Calculated properties

ωB97M(2)//PBE0-D3(BJ) gives the gas-phase reaction AlMe2Br → AlMeBr + Me (remark: not checked against measurements) a bond dissociation enthalpy at 298 K of 349.1 kJ/mol.
ωB97M-V//PBE0-D3(BJ) predicts that the gas-phase reaction AsH2(iPr) → AsH2 + iPr has a bond dissociation enthalpy at 298 K of 240.5 kJ/mol, a Gibbs energy of reaction at 298 K and 1 bar of 188 kJ/mol, a Gibbs energy of reaction at 500 K and 1 bar of 153 kJ/mol and a Gibbs energy of reaction at 700 K and 1 bar of 119 kJ/mol.
PBE0-D3(BJ) gives the gas-phase reaction ScCl2(NMe2) → ScCl2 + NMe2 (remark: not checked against measurements) a bond dissociation enthalpy at 298 K of 363.1 kJ/mol and a reaction entropy at 298 K and 1 bar of 181 J/(mol K).
CCSD(T)//PBE0-D3(BJ) predicts that the gas-phase reaction MoO2(NEtMe)2 → MoO2(NEtMe) + NEtMe (remark: not checked against measurements) has a bond dissociation enthalpy at 298 K of 327.2 kJ/mol.